When amorphous Sb17Ge15Te47S21 is calculated with r²SCAN (remark: a learned potential made the glass), the dielectric constant κ (static) is 21.918. We ran r²SCAN on (Al2O3)0.379(SiO2)0.441(TiO2)0.179 glass (remark: a learned potential made the glass) and found that its dielectric constant κ (static) is 7.501. When amorphous Si43Al34Zr23 oxynitride with 11% N is calculated with r²SCAN (remark: a learned potential made the glass), the dielectric constant κ (static) is 8.788. When Ge15Se85 glass is calculated with r²SCAN (remark: a learned potential made the glass), the dielectric constant κ (static) is 8.296. We ran r²SCAN on Al0.49Si0.33B0.18O0.85N0.543 glass (remark: a learned potential made the glass) and found that its dielectric constant κ (static) is 7.395. We ran r²SCAN on amorphous Zn46Sn29Ga20In5 oxide (remark: a learned potential made the glass) and found that its dielectric constant κ (static) is 14.904. When Si6Se94 glass is calculated with r²SCAN (remark: a learned potential made the glass), the dielectric constant κ (static) is 7.947. We ran r²SCAN on (HfO2)0.706(SiO2)0.225(Al2O3)0.07 glass (remark: a learned potential made the glass) and found that its dielectric constant κ (static) is 13.097. When (ZnO)0.619(Al2O3)0.168(In2O3)0.123(SnO2)0.09 glass is calculated with r²SCAN (remark: a learned potential made the glass), the dielectric constant κ (static) is 12.129. When (La2O3)0.869(TiO2)0.131 glass is calculated with r²SCAN (remark: a learned potential made the glass), the dielectric constant κ (static) is 24.648. When Ge27As25Te29Se19 glass is calculated with r²SCAN (remark: a learned potential made the glass), the dielectric constant κ (static) is 19.120. When P5Te25Se70 glass is calculated with r2SCAN+rVV10 (remark: a learned potential made the glass), the static dielectric constant κ is 18.3. We ran r²SCAN on (B2O3)0.213(Al2O3)0.206(GeO2)0.411(SiO2)0.17 glass (remark: a learned potential made the glass) and found that its dielectric constant κ (static) is 5.587. When (Al2O3)0.379(TiO2)0.485(Ta2O5)0.136 glass is calculated with r²SCAN (remark: a learned potential made the glass), the dielectric constant κ (static) is 14.965. When Si0.52Al0.34La0.14O1.509N0.168 glass is calculated with r²SCAN (remark: a learned potential made the glass), the dielectric constant κ (static) is 7.897. We ran r²SCAN on amorphous Hf78Zr22 oxide (remark: a learned potential made the glass) and found that its dielectric constant κ (static) is 20.879. When amorphous B43Al27Si23P7 oxide is calculated with r²SCAN (remark: a learned potential made the glass), the dielectric constant κ (static) is 4.416. We ran r²SCAN on (Ta2O5)0.77(TeO2)0.23 glass (remark: a learned potential made the glass) and found that its dielectric constant κ (static) is 17.991. When amorphous Al79Ti21 oxide is calculated with r²SCAN (remark: a learned potential made the glass), the dielectric constant κ (static) is 11.532. When Si48N40H12 glass (at.%, mass density 2.403 g cm⁻³) is calculated with r²SCAN (remark: a learned potential made the glass), the dielectric constant κ (static) is 9.137. When amorphous Si0.7B0.18K0.12O1.73 is calculated with r²SCAN (remark: a learned potential made the glass), the dielectric constant κ (static) is 4.629. We ran r²SCAN on amorphous Ta41Si28Hf21Al10 oxide (remark: a learned potential made the glass) and found that its dielectric constant κ (static) is 11.361. We ran r²SCAN on Si55H45 glass (at.%, mass density 2.042 g cm⁻³) (remark: a learned potential made the glass) and found that its dielectric constant κ (static) is 11.413. When (Al2O3)0.515(TiO2)0.303(SiO2)0.182 glass is calculated with r²SCAN (remark: a learned potential made the glass), the dielectric constant κ (static) is 11.157. When amorphous Nb39Ti36Ba25 oxide is calculated with r²SCAN (remark: a learned potential made the glass), the dielectric constant κ (static) is 24.109. We ran r²SCAN on amorphous Al86Mg14 oxide (remark: a learned potential made the glass) and found that its dielectric constant κ (static) is 8.506. When (La2O3)0.329(HfO2)0.571(Sc2O3)0.1 glass is calculated with r²SCAN (remark: a learned potential made the glass), the dielectric constant κ (static) is 21.629. We ran r²SCAN on Hf0.67Al0.25Zr0.08O0.786N0.726 glass (remark: a learned potential made the glass) and found that its dielectric constant κ (static) is 21.908. When (HfO2)0.45(SiO2)0.28(MgO)0.18(TiO2)0.09 glass is calculated with r²SCAN (remark: a learned potential made the glass), the dielectric constant κ (static) is 13.626. When (HfO2)0.689(Al2O3)0.13(TiO2)0.181 glass is calculated with r²SCAN (remark: a learned potential made the glass), the dielectric constant κ (static) is 17.123. We ran r²SCAN on (Al2O3)0.342(ZrO2)0.389(HfO2)0.268 glass (remark: a learned potential made the glass) and found that its dielectric constant κ (static) is 15.159. We ran r²SCAN on (Al2O3)0.439(TiO2)0.245(ZrO2)0.216(SiO2)0.101 glass (remark: a learned potential made the glass) and found that its dielectric constant κ (static) is 12.150.